First-principles data

At the MACE-MPA-0+D3(BJ) (machine-learned potential) level, CuAgO3 in P2, monoclinic (2/2 SL) shows an E_f of -0.31 eV per atom.

At the PBEsol level, MnNiN in P2/m (1 + 1 superlattice) shows a magnetic moment per atom of 0.51 Bohr magnetons per atom.

At the PET-OMAD-S (machine-learned potential) level, Sc2Zr3Ti3P4 in Pmn2_1, orthorhombic (2/2 SL) shows a VRH shear modulus G of 73.62 GPa, a Young's modulus (Voigt–Reuss–Hill average) of 185.4 GPa, a Poisson's ratio (Voigt–Reuss–Hill average) of 0.260, a longitudinal acoustic velocity (polycrystalline average) of 6.565 km s⁻¹, a polycrystalline shear wave velocity of 3.741 km s⁻¹ and a θD^el of 485.2 K.

According to PET-OMat-S (machine-learned potential), VCrN in P31m, trigonal (1/1 SL) has a VRH shear modulus G of 126.3 GPa, a Young's modulus (Voigt–Reuss–Hill average) of 326.4 GPa, a highest phonon frequency at q = 0 for the cell used in the calculation of 675.8 cm-1, a Poisson's ratio (Voigt–Reuss–Hill average) of 0.292, a longitudinal acoustic velocity (polycrystalline average) of 8.163 km s⁻¹ and a polycrystalline shear wave velocity of 4.424 km s⁻¹.

At the r2SCAN level, Mn2FeGa in P4/mmm, tetragonal (remark: doubtful: it relaxed to a cell whose proportions differ from the given one's by over 8%) shows an average DOS within approximately ±0.4 eV of the Fermi level of 0.609 states/eV per atom, a spin polarization P close to the Fermi level of -55.16 % and a maximum local spin moment of 3.437 μB.

According to PET-OMat-S (machine-learned potential), Ni4In3Sn3 in P2/c, monoclinic (2/2 SL) has an E_f of -0.13 eV per atom.

According to SevenNet-0 (machine-learned potential), W4Ir2PtAg in Pmm2, orthorhombic has a highest phonon frequency at q = 0 for the cell used in the calculation of 196.2 cm-1.

At the TPSS level, CaMgSn2O6 in Amm2, orthorhombic (1/1 SL) shows an electron effective mass of 0.27 mₑ.

At the r²SCAN+rVV10 level, α-PtO2 in P-3m1, trigonal shows a reciprocal of the direction-averaged inverse hole effective mass of 2.288 mₑ.

At the LDA level, VSb in P6/mmm, hexagonal shows an average DOS within approximately ±0.4 eV of the Fermi level of 0.888 states/eV per atom.

At the MN15-L level, TiAuGeSi in P4/nmm, tetragonal shows a R(589 nm) of 58.91 %, a n(193 nm) of 1.300 and an extinction coefficient κ (λ = 193 nm) of 2.460.

At the SevenNet-0 (machine-learned potential) level, ScInN2 in Pmn2_1, orthorhombic (2/2 SL) shows a bulk modulus K of 129 GPa.

According to r²SCAN+rVV10, Mn2FeIr2CoGa2 in P-4m2, tetragonal (remark: doubtful: it includes the strain energy of another functional's geometry) has an E_f of -0.34 eV per atom.

According to r2SCAN, SnSiO4 in Cmmm, orthorhombic has an E_f of -2.27 eV per atom.

In the lab, ZrPt (Cmcm) shows a formation enthalpy of -190 kJ/mol. At the r2SCAN level, ZrPt in Cmcm (remark: doubtful: it includes the strain energy of another functional's geometry) shows an E_f of -1.22 eV per atom.

According to PET-OMat-S (machine-learned potential), Zn2SeS in P-4m2 (2 + 2 superlattice) has a V/N of 21.9 Å³ per atom.

According to SCAN+rVV10, PdAu2Se in Cmcm, orthorhombic has an average DOS within approximately ±0.4 eV of the Fermi level of 0.361 states/eV per atom.

According to PBEsol, Mg4Ru2CuAg in P4/mmm, tetragonal (3/3 SL) has an average DOS within approximately ±0.4 eV of the Fermi level of 0.499 states/eV per atom.

According to r2SCAN, Ba3STeSe in P2/c, monoclinic (2/2 SL) (remark: doubtful) has an electron effective mass of 0.42 mₑ.

According to GFN1-xTB (tight binding), Zr4SeS in C2/m has an average DOS within approximately ±0.4 eV of the Fermi level of 4.199 states/eV per atom.

At the r2SCAN level, BaSr2TeSeS in P1, triclinic (1/1 SL) shows an E_f of -2.26 eV per atom.

In experiments on CrB (orthorhombic, Bf type, Cmcm), the band gap is 0 eV (metallic, no gap). According to HSE12, tetragonal CrB in I4_1/amd, tetragonal has a theoretical bandgap of 0.00 eV.

At the PBEsol level, Cs2LuScTe4 in R-3m, rhombohedral (1/1 SL) shows a V/N of 35.5 Å³ per atom.

According to MACE-MPA-0 (machine-learned potential), Ba2Sr2SbBiO in Cm, monoclinic (2/2 SL) has a VRH shear modulus G of 19.67 GPa, a Young's modulus (Voigt–Reuss–Hill average) of 48.88 GPa, a Poisson's ratio (Voigt–Reuss–Hill average) of 0.242, a longitudinal acoustic velocity (polycrystalline average) of 3.272 km s⁻¹, a polycrystalline shear wave velocity of 1.908 km s⁻¹ and a θD^el of 192.7 K.